First-principles data

## monoclinic ordered Ge0.5Si0.5O2 (001) (space group P21/c), 4.7 Å thick layer
rigid-ion Morse (force field) results
E_surf: 1.69 J/m2

## monoclinic CuCo2 (001) (space group P2/m), 18.2 Å thick layer
PET-OMat-S (machine-learned potential) results
E_surf: 1.67 J/m2

## trigonal Al2SrSi2 (10-11) (space group P-3m1), 6.5 Å thick layer
PBE+D3 results
remark: doubtful: it includes the strain energy of another functional's geometry
E_surf: 1.13 J/m2

## trigonal MgCaTe2 (11-20) (space group P3m1), 9.5 Å thick layer
LAK results
remark: doubtful: it includes the strain energy of another functional's geometry
E_surf: 0.33 J/m2

## rhombohedral ordered Mg0.5Zn0.5O (10-10) (space group R-3m), 4.4 Å thick layer
DFT-LDA results
E_surf: 2.62 J/m2

## ottemannite Sn2S3 (space group Pnma), (010) surface, 7.6 Å film
PET-OMat-S (machine-learned potential) results
E_surf: 0.20 J/m2

## hexagonal Nb3Te4 (0001) (space group P63/m), 7.3 Å thick layer
GGA-PBE results
E_surf: 0.78 J/m2

## monoclinic magnesium metavanadate (010) (space group C2/m), 5.2 Å thick layer
LAK results
remark: doubtful: it includes the strain energy of another functional's geometry
E_surf: 0.51 J/m2